C12H11ClO4S in P-1, No. 2 was studied in r2SCAN+rVV10 shifted to the HSE06 gap, where its long-wavelength index of refraction equals 1.75, its high-frequency relative permittivity equals 3.06, its refractive index at 589 nm equals 1.79, its long-wavelength birefringence equals 0.307, its Δn at 589 nm equals 0.352 and its Abbe coefficient equals 25.
SnGe2Se2S in Cmc21, No. 36 was studied in r2SCAN+rVV10 shifted to the HSE06 gap, where its long-wavelength index of refraction equals 2.81, its high-frequency relative permittivity equals 7.91, its refractive index at 589 nm equals 3.39, its long-wavelength birefringence equals 0.388, its Δn at 589 nm equals 0.712 and its direct-transition absorption onset at α = 1 × 10⁴ cm⁻¹ equals 2.04 eV.
potassium lead chloride in P21/c, No. 14 was studied in r2SCAN+rVV10 shifted to the HSE06 gap, where its long-wavelength index of refraction equals 2.02, its high-frequency relative permittivity equals 4.09, its refractive index at 589 nm equals 2.09, its long-wavelength birefringence equals 0.016, its Δn at 589 nm equals 0.016 and its Abbe coefficient equals 23.
Within r2SCAN+U shifted to the HSE06 gap, FePaV2O8 in Cm is found to have a long-wavelength index of refraction of 2.16, a high-frequency relative permittivity of 4.64, a refractive index at 589 nm of 2.29, a long-wavelength birefringence of 0.202, a Δn at 589 nm of 0.211 and a direct-transition absorption onset at α = 1 × 10⁴ cm⁻¹ of 2.01 eV.
CaKCsF4 in I4mm, No. 107 was studied in r2SCAN shifted to the HSE06 gap, where its long-wavelength index of refraction equals 1.45, its high-frequency relative permittivity equals 2.10, its refractive index at 589 nm equals 1.46, its long-wavelength birefringence equals 0.005, its Δn at 589 nm equals 0.005 and its Abbe coefficient equals 88.
KUSbO6 in Ima2 was studied in r2SCAN shifted to the HSE06 gap, where its long-wavelength index of refraction equals 1.88, its high-frequency relative permittivity equals 3.55, its refractive index at 589 nm equals 1.94, its long-wavelength birefringence equals 0.051, its Δn at 589 nm equals 0.067 and its Abbe coefficient equals 21.
Within r2SCAN+rVV10 shifted to the HSE06 gap, Rb2PdBr4 in P4/mmm is found to have a long-wavelength index of refraction of 1.79, a high-frequency relative permittivity of 3.22, a refractive index at 589 nm of 1.86, a long-wavelength birefringence of 0.241, a Δn at 589 nm of 0.298 and a direct-transition absorption onset at α = 1 × 10⁴ cm⁻¹ of 3.59 eV.
Within r2SCAN shifted to the HSE06 gap, NbTiBa2S6 in R-3m, No. 166 is found to have a long-wavelength index of refraction of 3.67, a high-frequency relative permittivity of 13.4, a refractive index at 589 nm of 3.01, a long-wavelength birefringence of 0.823, a Δn at 589 nm of 0.353 and a direct-transition absorption onset at α = 1 × 10⁴ cm⁻¹ of 0.82 eV.
Tl3HoSc2Se6 in C2/m was studied in r2SCAN+rVV10 shifted to the HSE06 gap, where its long-wavelength index of refraction equals 2.87, its high-frequency relative permittivity equals 8.24, its refractive index at 589 nm equals 3.24, its long-wavelength birefringence equals 0.140, its Δn at 589 nm equals 0.238 and its direct-transition absorption onset at α = 1 × 10⁴ cm⁻¹ equals 2.34 eV.
ScLuS2Br2 in Pmm2, No. 25 was studied in r2SCAN+rVV10 shifted to the HSE06 gap, where its long-wavelength index of refraction equals 2.20, its high-frequency relative permittivity equals 4.86, its refractive index at 589 nm equals 2.31, its long-wavelength birefringence equals 0.140, its Δn at 589 nm equals 0.197 and its Abbe coefficient equals 14.
cadmium tetraphosphide in P21/c, No. 14 was studied in r2SCAN shifted to the HSE06 gap, where its long-wavelength index of refraction equals 3.28, its high-frequency relative permittivity equals 10.7, its refractive index at 589 nm equals 3.79, its long-wavelength birefringence equals 0.193, its Δn at 589 nm equals 0.278 and its direct-transition absorption onset at α = 1 × 10⁴ cm⁻¹ equals 1.34 eV.
Within r2SCAN+rVV10 shifted to the HSE06 gap, RhBa6P2Br3 in C2/m, No. 12 is found to have a long-wavelength index of refraction of 2.58, a high-frequency relative permittivity of 6.67, a refractive index at 589 nm of 3.49, a long-wavelength birefringence of 0.104, a Δn at 589 nm of 0.343 and a direct-transition absorption onset at α = 1 × 10⁴ cm⁻¹ of 2.05 eV.
Ga9Tl3O2S13 in P-6, No. 174 was studied in r2SCAN shifted to the HSE06 gap, where its long-wavelength index of refraction equals 2.35, its high-frequency relative permittivity equals 5.51, its refractive index at 589 nm equals 2.47, its long-wavelength birefringence equals 0.023, its Δn at 589 nm equals 0.021 and its Abbe coefficient equals 15.
K2PoCl8 in C2/m, No. 12 was studied in r2SCAN shifted to the HSE06 gap with spin–orbit coupling, where its long-wavelength index of refraction equals 1.85, its high-frequency relative permittivity equals 3.42, its refractive index at 589 nm equals 1.94, its long-wavelength birefringence equals 0.248, its Δn at 589 nm equals 0.292 and its Abbe coefficient equals 12.
NpKCs2F6 in R-3m, No. 166 was studied in r2SCAN shifted to the HSE06 gap, where its long-wavelength index of refraction equals 1.50, its high-frequency relative permittivity equals 2.26, its refractive index at 589 nm equals 1.52, its long-wavelength birefringence equals 0.019, its Δn at 589 nm equals 0.023 and its direct-transition absorption onset at α = 1 × 10⁴ cm⁻¹ equals 4.05 eV.
C15H15NO5 in P-1 was studied in r2SCAN+rVV10 shifted to the HSE06 gap, where its long-wavelength index of refraction equals 1.77, its high-frequency relative permittivity equals 3.13, its refractive index at 589 nm equals 1.84, its long-wavelength birefringence equals 0.418, its Δn at 589 nm equals 0.522 and its Abbe coefficient equals 13.